r2SCAN on r2SCAN+rVV10 geometries gives a surface Si atom (bonded to 2 Si, and to O and Mo of the adsorbate; 0.1 Å above the adsorbate-free surface's top heavy atom) beside reacted MoO2Cl2 (split into Cl2HMoO (with H from the slab, on Si) and O (on Si)) on H-terminated Si(100)-(2×1) (one H per dimer atom) (coverage 0.85 per nm²) (remark: other products may be lower) a Bader charge of Si (ground state) of 1.03 e and a Bader charge of Si (with the core hole, counting its charge) of 0.04 e.
r2SCAN on r2SCAN+rVV10 geometries predicts that a Si atom (in C3H7ClSi; bonded to C and Cl, and to 2 O of the surface) of the adsorbed product of the step O-H* + O-Si(nPr)Cl2* → (O)2Si(nPr)Cl* + HCl (earlier: Si(nPr)Cl3 binds at O-H and loses Cl as HCl) on a-SiO₂ with OH coverage of 4.1 nm⁻² (coverage 0.69 per nm²) (remark: one small patch, and a learned potential made the glass; the surface is metastable, as it has a lower form; the product may have lower forms) has a Bader charge of Si (ground state) of 3.02 e, a Bader charge of Si (with the core hole, counting its charge) of 2.64 e and an adsorbate's gain of Bader electrons with the core hole (which overstates the charge transfer) of 0.38.
r2SCAN on r2SCAN+rVV10 geometries gives a surface Si atom (bonded to 3 Co and 3 Si, and to Br of the adsorbate; level with the adsorbate-free surface's top heavy atom) beside reacted HBr (split into Br (on Co and Si) and H (on Co)) on (111)-oriented CoSi₂ with a bare surface ending in the atomic planes Si, Co, Si (coverage 0.91 per nm²) (remark: other products may be lower) a Bader charge of Si (ground state) of 0.85 e and a Bader charge of Si (with the core hole, counting its charge) of -0.13 e.
r²SCAN gives a vacancy of C in 4H-SiC (P63mc) (4H polytype, charge -2, on the C site with 4 Si at 1.89 Å, atom: Si with 3 C at 2.14 to 2.16 Å and 3 Si at 2.46 to 2.47 Å, 1.2 Å from the defect) (remark: the vacancy's electrons may be shared out unevenly) a Bader charge of Si (ground state) of 1.74 e and a change in the Bader charge of Si (from the perfect crystal) of -0.99 e.
r²SCAN gives a missing O atom (v_O) in sinoite (disilicon dinitride oxide) (charge +2, atom: Si with 3 N at 1.65 Å, 2.2 Å from the defect) (remark: the vacancy's electrons may be shared out unevenly) a Bader charge of Si (ground state) of 2.95 e and a change in the Bader charge of Si (from the perfect crystal) of -0.18 e.
r2SCAN on r2SCAN+rVV10 geometries gives a surface Si atom (bonded to 3 N, and to O of the adsorbate; 1.4 Å below the adsorbate-free surface's top heavy atom) beside reacted CF3COOH (split into C2F3O2 (on Si) and H (on N)) on amorphous Si₃N₄ with NH₂ and NH surface densities of 4.3 and 4.3 nm⁻², respectively (coverage 0.86 per nm²) (remark: one small patch, and a learned potential made the glass; the surface is metastable, as it has a lower form; other products may be lower) a Bader charge of Si (ground state) of 3.12 e and a Bader charge of Si (with the core hole, counting its charge) of 3.15 e.